First-principles data

We ran DFT-r2SCAN on GaInZnO4 [C2/m] (temperature: 300, carriers: electrons, doping: 19) and found that its mobility of electrons at 300 K by AMSET along the second-best axis is 272 cm²/(V s), its share of polar phonons in the pure crystal's scattering of electrons at 300 K is 98 %, its rate at which polar phonons scatter electrons in the pure crystal at 300 K is 26.5 per ps, its mobility with 10¹⁹ electrons per cm³ at 300 K by AMSET is 178 cm²/(V s), its conductivity with 10¹⁹ electrons per cm³ at 300 K by AMSET is 286 S/cm and its peak power factor with electrons at 300 K by AMSET along the best axis is 3.6 μW/(cm K²).

We ran DFT-r2SCAN on SnZrO4 [Cmmm] (temperature: 300, carriers: electrons, doping: 19) and found that its mobility of electrons at 300 K by AMSET along the second-best axis is 153 cm²/(V s), its share of polar phonons in the pure crystal's scattering of electrons at 300 K is 97 %, its rate at which polar phonons scatter electrons in the pure crystal at 300 K is 28.2 per ps, its mobility with 10¹⁹ electrons per cm³ at 300 K by AMSET is 124 cm²/(V s), its conductivity with 10¹⁹ electrons per cm³ at 300 K by AMSET is 199 S/cm and its peak power factor with electrons at 300 K by AMSET along the best axis is 4.6 μW/(cm K²).